Task: estimate the r2SCAN meta-GGA result for a Ga atom (neighbours O at 1.86, 1.87, 1.91 and 2.01 Å; nearest metal Zn at 2.91 Å; 5.91 Å from the defect) at an O vacancy holding one H (charge 0; as H on metal; the missing O was bonded to 2 Ga and 1 Zn; nearest metals Ga at 1.8 Å, Zn at 2.0 Å, Ga at 2.9 Å, Zn at 3.0 Å and Zn at 3.1 Å) in amorphous Ga-Zn oxide (Ga:Zn = 1:1) (remark: not checked against measurements; a learned potential made the glass; this method's Ga and In couplings were 30 to 70% too small in two measured radicals; the isotropic part lacks core polarization; this form is never the stable one in HSE06).
Answer: isotropic ⁶⁹Ga hyperfine coupling 61.7 MHz, principal ⁶⁹Ga hyperfine value (smallest in size) 59.4 MHz, principal ⁶⁹Ga hyperfine value (middle in size) 59.5 MHz and principal ⁶⁹Ga hyperfine value (largest in size) 66.4 MHz

Task: estimate the HSE06 on r2SCAN geometries result for a Ga atom (neighbours O at 1.84, 1.85, 1.85 and 1.91 Å; nearest metal Ga at 2.91 Å; 6.9 Å from the defect) at an O vacancy holding one H (charge 0; as H on metal; the missing O was bonded to 3 Ga; nearest metals Ga at 1.8 Å, Ga at 1.8 Å, Ga at 1.9 Å, Ga at 3.1 Å and Ga at 3.7 Å) in amorphous Ga2O3 (remark: not checked against measurements; a learned potential made the glass; this method's Ga and In couplings were 30 to 70% too small in two measured radicals; the isotropic part lacks core polarization; this form is never the stable one in HSE06).
Answer: isotropic ⁶⁹Ga hyperfine coupling 54.6 MHz, principal ⁶⁹Ga hyperfine value (smallest in size) 51.7 MHz, principal ⁶⁹Ga hyperfine value (middle in size) 51.9 MHz and principal ⁶⁹Ga hyperfine value (largest in size) 60.2 MHz

Q: What does HSE06 on r2SCAN geometries give for a Ga atom (neighbours O at 1.81, 1.84 and 1.86 Å; nearest metal Zn at 2.88 Å; 1.84 Å from the defect) with the most spin in its sphere at an O vacancy (charge +1; the missing O was bonded to 1 Ga and 3 Zn; nearest metals Ga at 1.8 Å, Zn at 1.9 Å, Zn at 2.4 Å, Zn at 2.4 Å and Zn at 3.3 Å) in amorphous In-Ga-Zn-O (In:Ga:Zn = 2:1:3) (remark: not checked against measurements; a learned potential made the glass; it may ionize in a larger cell; this method's Ga and In couplings were 30 to 70% too small in two measured radicals; the isotropic part lacks core polarization; this form is never the stable one in HSE06)?
A: The isotropic ⁶⁹Ga hyperfine coupling is 928 MHz, the principal ⁶⁹Ga hyperfine value (smallest in size) is 873 MHz, the principal ⁶⁹Ga hyperfine value (middle in size) is 877 MHz and the principal ⁶⁹Ga hyperfine value (largest in size) is 1034 MHz.

Q: What does LAK on r2SCAN geometries give for a Ga atom (neighbours O at 1.86, 1.89, 1.90 and 1.95 Å; nearest metal Ga at 2.90 Å; 2.39 Å from the defect) at an O vacancy holding one H (charge 0; as H on metal; the missing O was bonded to 1 In and 3 Ga; nearest metals Ga at 1.8 Å, Ga at 2.0 Å, Ga at 2.4 Å, In at 2.5 Å and Ga at 3.3 Å) in amorphous In-Ga-Zn-O (In:Ga:Zn = 1:4:1) (remark: not checked against measurements; a learned potential made the glass; the isotropic part lacks core polarization; this form is never the stable one in HSE06)?
A: The isotropic ⁶⁹Ga hyperfine coupling is 302 MHz, the principal ⁶⁹Ga hyperfine value (smallest in size) is 273 MHz, the principal ⁶⁹Ga hyperfine value (middle in size) is 277 MHz and the principal ⁶⁹Ga hyperfine value (largest in size) is 356 MHz.

Q: What does LAK on r2SCAN geometries give for the metal with the most spin at an O vacancy holding one H (charge 0; with one electron trapped on metals) in gallium zinc oxide (amorphous, 1 Ga per 5 Zn) (remark: not checked against measurements; a learned potential made the glass; the isotropic part lacks core polarization; such forms are almost never the stable ones; some sites may ionize in a larger cell; some sites aren't minima in HSE06)?
A: The isotropic ⁶⁹Ga hyperfine coupling (mean over 6 sites where that is Ga) is 1633 MHz, the isotropic ⁶⁹Ga hyperfine coupling (lowest of 6 sites where that is Ga) is 1056 MHz, the isotropic ⁶⁹Ga hyperfine coupling (highest of 6 sites where that is Ga) is 2250 MHz and the scatter (1σ) of the isotropic ⁶⁹Ga hyperfine coupling (over 6 sites where that is Ga) is 446 MHz.

Q: What does r2SCAN meta-GGA give for a Ga atom (neighbours O at 1.82, 1.82 and 1.83 Å; nearest metal Zn at 2.84 Å; 1.92 Å from the defect) with the most spin in its sphere at an O vacancy (charge +1; the missing O was bonded to 2 Ga and 1 Zn; nearest metals Ga at 1.8 Å, Ga at 1.9 Å, Zn at 2.7 Å, Ga at 3.5 Å and Zn at 3.6 Å) in amorphous In-Ga-Zn-O (In:Ga:Zn = 1:3:2) (remark: not checked against measurements; a learned potential made the glass; this method's Ga and In couplings were 30 to 70% too small in two measured radicals; the isotropic part lacks core polarization; this form is never the stable one in HSE06)?
A: The isotropic ⁶⁹Ga hyperfine coupling is 948 MHz, the principal ⁶⁹Ga hyperfine value (smallest in size) is 892 MHz, the principal ⁶⁹Ga hyperfine value (middle in size) is 897 MHz and the principal ⁶⁹Ga hyperfine value (largest in size) is 1055 MHz.

Task: estimate the LAK on r2SCAN geometries result for a Ga atom (neighbours O at 1.79, 1.81 and 1.82 Å; nearest metal Zn at 2.89 Å; 1.99 Å from the defect) at an O vacancy (charge +1; the missing O was bonded to 2 In and 1 Ga; nearest metals In at 1.7 Å, Ga at 2.0 Å, In at 2.3 Å, In at 3.0 Å and In at 3.4 Å) in amorphous In-Ga-Zn-O (In:Ga:Zn = 3:1:1) (remark: not checked against measurements; a learned potential made the glass; it may ionize in a larger cell; the isotropic part lacks core polarization; this form is never the stable one in HSE06).
Answer: isotropic ⁶⁹Ga hyperfine coupling 464 MHz, principal ⁶⁹Ga hyperfine value (smallest in size) 422 MHz, principal ⁶⁹Ga hyperfine value (middle in size) 425 MHz and principal ⁶⁹Ga hyperfine value (largest in size) 546 MHz

Task: estimate the r2SCAN meta-GGA result for a Ga atom (neighbours O at 1.84, 1.85 and 1.91 Å; nearest metal Ga at 2.96 Å; 1.61 Å from the defect) with the most spin in its sphere at an O vacancy (charge +1; the missing O was bonded to 1 Ga and 3 Zn; nearest metals Ga at 1.6 Å, Zn at 2.3 Å, Zn at 2.4 Å, Zn at 2.5 Å and Ga at 3.5 Å) in gallium zinc oxide (amorphous, 1 Ga per 2 Zn) (remark: not checked against measurements; a learned potential made the glass; this method's Ga and In couplings were 30 to 70% too small in two measured radicals; the isotropic part lacks core polarization; this form is never the stable one in HSE06).
Answer: isotropic ⁶⁹Ga hyperfine coupling 1825 MHz, principal ⁶⁹Ga hyperfine value (smallest in size) 1754 MHz, principal ⁶⁹Ga hyperfine value (middle in size) 1756 MHz and principal ⁶⁹Ga hyperfine value (largest in size) 1965 MHz

Task: estimate the LAK on r2SCAN geometries result for a Ga atom (neighbours O at 1.87, 1.91, 2.01 and 2.17 Å; nearest metal Ga at 2.73 Å; 1.85 Å from the defect) with the most spin in its sphere at an O vacancy holding one H (charge 0; as H on metal; the missing O was bonded to 3 Ga and 1 Zn; nearest metals Ga at 1.6 Å, Ga at 1.9 Å, Ga at 2.3 Å, Zn at 2.7 Å and Ga at 3.4 Å) in gallium zinc oxide (amorphous, 5 Ga per 1 Zn) (remark: not checked against measurements; a learned potential made the glass; the isotropic part lacks core polarization; this form is never the stable one in HSE06).
Answer: isotropic ⁶⁹Ga hyperfine coupling 2197 MHz, principal ⁶⁹Ga hyperfine value (smallest in size) 2126 MHz, principal ⁶⁹Ga hyperfine value (middle in size) 2129 MHz and principal ⁶⁹Ga hyperfine value (largest in size) 2337 MHz

Q: What does r2SCAN meta-GGA give for a Ga atom (neighbours O at 1.88, 1.90 and 1.92 Å; nearest metal Ga at 3.08 Å; 1.9 Å from the defect) with the most spin in its sphere at an O vacancy holding one H (charge 0; as H on metal; the missing O was bonded to 1 In and 3 Ga; nearest metals Ga at 1.9 Å, Ga at 2.1 Å, In at 2.3 Å, Ga at 2.3 Å and In at 3.5 Å) in indium gallium oxide (amorphous, 1 In per 5 Ga) (remark: not checked against measurements; a learned potential made the glass; it may ionize in a larger cell; this method's Ga and In couplings were 30 to 70% too small in two measured radicals; the isotropic part lacks core polarization; this form is never the stable one in HSE06)?
A: The isotropic ⁶⁹Ga hyperfine coupling is 3268 MHz, the principal ⁶⁹Ga hyperfine value (smallest in size) is 3205 MHz, the principal ⁶⁹Ga hyperfine value (middle in size) is 3207 MHz and the principal ⁶⁹Ga hyperfine value (largest in size) is 3393 MHz.

Q: What does HSE06 on r2SCAN geometries give for a Ga atom (neighbours O at 1.83, 1.84 and 1.92 Å; nearest metal Ga at 2.95 Å; 1.56 Å from the defect) with the most spin in its sphere at an O vacancy (charge +1; the missing O was bonded to 2 Ga and 1 Zn; nearest metals Ga at 1.5 Å, Ga at 1.6 Å, Zn at 3.0 Å, Zn at 3.1 Å and Zn at 3.5 Å) in amorphous In-Ga-Zn-O (In:Ga:Zn = 1:3:6) (remark: not checked against measurements; a learned potential made the glass; this method's Ga and In couplings were 30 to 70% too small in two measured radicals; the isotropic part lacks core polarization; this form is never the stable one in HSE06)?
A: The isotropic ⁶⁹Ga hyperfine coupling is 1537 MHz, the principal ⁶⁹Ga hyperfine value (smallest in size) is 1477 MHz, the principal ⁶⁹Ga hyperfine value (middle in size) is 1478 MHz and the principal ⁶⁹Ga hyperfine value (largest in size) is 1655 MHz.

Task: estimate the r2SCAN meta-GGA result for a Ga atom (neighbours O at 1.82, 1.84, 1.88 and 1.89 Å; nearest metal Zn at 3.06 Å; 4.66 Å from the defect) at an O vacancy (charge +1; the missing O was bonded to 2 Ga and 2 Zn; nearest metals Ga at 1.8 Å, Ga at 2.0 Å, Zn at 2.5 Å, Zn at 2.5 Å and Zn at 2.8 Å) in gallium zinc oxide (amorphous, 2 Ga per 1 Zn) (remark: not checked against measurements; a learned potential made the glass; this method's Ga and In couplings were 30 to 70% too small in two measured radicals; the isotropic part lacks core polarization; this form is never the stable one in HSE06).
Answer: isotropic ⁶⁹Ga hyperfine coupling 30.9 MHz, principal ⁶⁹Ga hyperfine value (smallest in size) 30.1 MHz, principal ⁶⁹Ga hyperfine value (middle in size) 30.1 MHz and principal ⁶⁹Ga hyperfine value (largest in size) 32.6 MHz

Task: estimate the LAK on r2SCAN geometries result for a Ga atom (neighbours O at 1.89, 1.91, 1.91, 1.93 and 2.08 Å; nearest metal Ga at 2.81 Å; 4.93 Å from the defect) at an O vacancy (charge +1; the missing O was bonded to 1 In, 1 Ga and 1 Zn; nearest metals Ga at 1.9 Å, Zn at 2.3 Å, In at 2.5 Å, Ga at 3.2 Å and Zn at 3.2 Å) in amorphous In-Ga-Zn-O (In:Ga:Zn = 1:2:1) (remark: not checked against measurements; a learned potential made the glass; the isotropic part lacks core polarization; this form is never the stable one in HSE06).
Answer: isotropic ⁶⁹Ga hyperfine coupling 89.0 MHz, principal ⁶⁹Ga hyperfine value (smallest in size) 86.0 MHz, principal ⁶⁹Ga hyperfine value (middle in size) 86.0 MHz and principal ⁶⁹Ga hyperfine value (largest in size) 96.0 MHz

Q: What does HSE06 on r2SCAN geometries give for a Ga atom (neighbours O at 1.88, 1.90, 1.94, 1.97 and 2.19 Å; nearest metal In at 3.12 Å; 3.05 Å from the defect) at an O vacancy holding two H (charge +1; as two H on metals; the missing O was bonded to 1 In and 2 Ga; nearest metals Ga at 1.8 Å, In at 2.4 Å, In at 3.1 Å, Ga at 3.3 Å and Ga at 3.4 Å) in indium gallium oxide (amorphous, 1 In per 2 Ga) (remark: a learned potential made the glass; this method's Ga and In couplings were 30 to 70% too small in two measured radicals; the isotropic part lacks core polarization; this form is never the stable one in HSE06)?
A: The isotropic ⁶⁹Ga hyperfine coupling is -17.1 MHz, the principal ⁶⁹Ga hyperfine value (smallest in size) is -13.8 MHz, the principal ⁶⁹Ga hyperfine value (middle in size) is -18.2 MHz and the principal ⁶⁹Ga hyperfine value (largest in size) is -19.5 MHz.

Task: estimate the HSE06 on r2SCAN geometries result for a Ga atom (neighbours O at 1.84, 1.85, 1.87 and 1.93 Å; nearest metal Ga at 2.72 Å; 4.49 Å from the defect) at an O vacancy (charge +1; the missing O was bonded to 1 In and 2 Ga; nearest metals Ga at 2.2 Å, In at 2.3 Å, Ga at 2.9 Å, In at 2.9 Å and Zn at 3.6 Å) in amorphous InGaZnO4 (remark: not checked against measurements; a learned potential made the glass; this method's Ga and In couplings were 30 to 70% too small in two measured radicals; the isotropic part lacks core polarization; this form is never the stable one in HSE06).
Answer: isotropic ⁶⁹Ga hyperfine coupling 64.2 MHz, principal ⁶⁹Ga hyperfine value (smallest in size) 60.8 MHz, principal ⁶⁹Ga hyperfine value (middle in size) 61.1 MHz and principal ⁶⁹Ga hyperfine value (largest in size) 70.9 MHz